DFT results

1. an extra Ru atom in organosilicate glass (SiCOH) with CH2 as a quarter of its bridges, charge -1, mean over cells' lowest sites: r2SCAN meta-GGA (remark: this method missed its lab check; the glass is a bond-switching model) NN distance around Ru 1.73 Å
2. Gd-doped layered hexagonal Al0.75Sc0.25N (2.08% of cation sites, layers held flat), zero pressure, one Al35Sc12GdN48 SQS: r2SCAN meta-GGA (remark: the same calculation in HSE06 missed its lab check; 4f levels left out) calculated band gap (counting any defect levels) 2.2 eV
3. amorphous InGaZnO4 quenched at 270 K/ps, O atom (neighbours Zn at 1.90 Å (which has 3 O), Zn at 2.03 Å (4 O), In at 2.15 Å (3 O), Zn at 2.19 Å (5 O); 2.53 Å from the defect) at an O vacancy (charge +1; the missing O was bonded to 1 In and 3 Zn; nearest metals In at 1.6 Å, Zn at 1.9 Å, Zn at 2.3 Å, Zn at 2.4 Å and Ga at 3.6 Å): HSE06 on r2SCAN geometries (remark: a learned potential made the glass; this form is never the stable one in HSE06) integrated s spin density within the atom's PAW sphere 0.006 electrons, on-site p spin magnetisation within the PAW radius 0.081 electrons
4. one Cu atom on free-standing monolayer 1H-MoS2 with a vacancy of one Mo and three of its S neighbours (cut from the upper face): rev-vdW-DF2 on r2SCAN+rVV10 geometries (remark: the same calculation in r2SCAN+rVV10 missed its lab check) binding strength at the deepest site, measured from the isolated atom (positive if bound) 3.67 eV, energy at the most stable site relative to an adatom on the pristine sheet -2.32 eV
5. bare TiN(100) surface, surface N atom (bonded to 5 Ti, and to Si of the adsorbate; 0.2 Å above the adsorbate-free surface's top heavy atom) beside intact adsorbed SiH(NMe2)3, θ = 0.86 nm⁻²: PBEsol ΔSCF on r2SCAN+rVV10 geometries (remark: its lab check passed, but had no case like this) N 1s binding energy (referenced to the Fermi level, calibrated to one measured line) 397.55 eV, N 1s chemical shift referenced to the substrate's own N 1s line 0.12 eV
6. α-cristobalite SiO2(101) with 4.9 single silanols per nm², Si atom (in Cl4H2NSi2; bonded to N, Cl and Si, and to O of the surface) of the adsorbed product of the step O-Si(SiCl3)Cl2* + NH3 → O-Si(SiCl3)Cl(NH2)* + HCl (earlier: Si2Cl6 binds at O-H and loses Cl as HCl; SiCl3 = trichlorosilyl), coverage 0.61 per nm²: PBEsol ΔSCF on r2SCAN+rVV10 geometries (remark: its lab check passed, but had no case like this; the product may have lower forms) Si 2p3/2 binding energy (referenced to the vacuum level of the adsorbate-free surface, calibrated to one measured line) 108.03 eV, Si 2p3/2 chemical shift referenced to the substrate's own Si 2p3/2 line -0.37 eV
7. bond scission in adsorbed CHCCHC to give 2 CHC* on Ir(211): r2SCAN+rVV10//rev-vdW-DF2 (remark: the same calculation in rev-vdW-DF2 missed its lab check) activation barrier relative to the adsorbed reactant 1.43 eV
8. solid Sc(hfac)3, molecular crystal, space group P-3, Z = 6 in the primitive cell, hypothetical structure based on the Mo analogue: PBE0-D4//rev-vdW-DF2 (remark: the same calculation in rev-vdW-DF2 missed its lab check on differences between like compounds; melting and decomposition are ignored; this method overstates metal-organics' vapor pressures, on average over tenfold; a very soft mode may overstate the entropy and pressure) log₁₀(P_sat/Pa) at 0 °C 2.2, log₁₀(P_sat/Pa) at 25 °C 4.0, log₁₀(P_sat/Pa) at 50 °C 5.4, log₁₀(P_sat/Pa) at 100 °C 7.7, sublimation temperature at 1 Torr vapor pressure 272 K
9. the gas-phase ion-pair formation e⁻ + TaCl2(OEt) → TaCl(OEt)⁺ + Cl⁻ + e⁻: r2SCAN-D4//ωB97X-D3(BJ) (remark: not checked against measurements; a ground state's spin is unsure) 0 K thermochemical threshold energy 8.22 eV
10. GaF3 bulk [R-3c], etch reaction GaF3(s) + Hhfac(g) → GaF2(hfac)(g) + HF(g): HSE06-D3(BJ)//r2SCAN+rVV10 (remark: only r2SCAN+rVV10 has a lab check's verdict) overall reaction energy, normalised to the number of atoms removed 1.71 eV
11. Ga2O3 in the amorphous state, H atom (of a hydroxyl; nearest O at 0.971 and 2.00 Å; its O has Ga at 1.94 Å (which has 5 O)) at interstitial H (charge -1; as a hydroxyl; nearest metals Ga at 2.6 Å, Ga at 2.6 Å, Ga at 2.8 Å, Ga at 2.9 Å and Ga at 3.1 Å): LAK on r2SCAN geometries (remark: such values missed their lab check, which had only other elements; a learned potential made the glass; metals trap two of the electrons, and in HSE06 such forms are almost never as stable as charge +1; includes a lasting rearrangement of the glass) nuclear quadrupole coupling constant C_Q of ²H 0.276 MHz, η (EFG) 0.05
12. the reaction Ru(C2H5)Cp(CO)* → Ru(C2H5)(Cp)* + CO* on Ru(0001): rev-vdW-DF2 (remark: this method missed its lab check) activation barrier relative to the adsorbed reactant 0.18 eV